Task: estimate the r²SCAN+rVV10 result for zinc blende AlN with Zn on 4.17% of the cation sites and Hf on 4.17% of the cation sites (stress-free, one quasi-random Al44Zn2Hf2N48 cell) (remark: not checked against measurements).
Answer: relative energy with respect to the wurtzite phase 59.7 meV per formula unit

Task: estimate the ωB97M-V/SMD//B3LYP-D4 with 12 explicit outer waters result for [Al(OH)3(H2O)2] in aqueous solution (trigonal-bipyramidal geometry, singlet state).
Answer: avg. total IAO charge on outer H₂O 0.01 e